Intact adsorbed SiCl4 on bare (0001)-oriented ruthenium surface (coverage = 0.99/nm2) was studied in r2SCAN on r2SCAN+rVV10 geometries (remark: at best metastable, as a reacted form is lower), where its work function with the adsorbate equals 3.99 eV.